DFT results

Within r2SCAN meta-GGA, monoclinic Be1 Cl4 K1 Na1 (P2₁/m) is found to have a r2SCAN band gap before spin-orbit correction of 6.26 eV. Within r2SCAN meta-GGA, hexagonal Bi1 Na3 Sb2 Sr3 (P6̄2m) is found to have a r2SCAN band gap before spin-orbit correction of 1.23 eV. triclinic C₈H₁₀N₂O₄ (P1̄) was studied in r2SCAN meta-GGA, where its r2SCAN band gap before spin-orbit correction equals 3.27 eV. Within r2SCAN meta-GGA, cubic F3 Mg3 N1 (Pm3̄m) is found to have a r2SCAN band gap before spin-orbit correction of 4.47 eV. Within r2SCAN meta-GGA, BaLuCuSe3 (Cmcm) is found to have a r2SCAN band gap before spin-orbit correction of 1.19 eV. C20H30Cl2O2P2Pt (P-1) was studied in r2SCAN meta-GGA, where its r2SCAN band gap before spin-orbit correction equals 3.19 eV. Within r2SCAN meta-GGA, tetragonal Ag2 Ca1 F8 (I422) is found to have a r2SCAN band gap before spin-orbit correction of 1.80 eV. Within r2SCAN meta-GGA, monoclinic C₇H₈BrNO₂S (P2₁/c) is found to have a r2SCAN band gap before spin-orbit correction of 4.01 eV.